Computed values

crystal	symmetry	system	functional	remark	largest eigenvalue of the κl tensor at 800 K (HSE06 + BTE) [W/(m K)]	isotopically pure mean κL at 800 K (HSE06, BTE) [W/(m K)]	BTE-calculated a-axis lattice thermal conductivity κL at T = 800 K at the HSE06 level [W/(m K)]	κL along b at 800 K (BTE, HSE06) [W/(m K)]	lattice thermal conductivity along the c axis at 800 K (BTE, HSE06) [W/(m K)]
HfTe₄	P4/mcc	temperature: 800	HSE06 hybrid DFT	without scattering by electrons; metallic, and in good metals electrons carry most of the heat; the lattice part leaves out scattering by electrons, so may be too high	1.79	1.32	1.08	1.08	1.79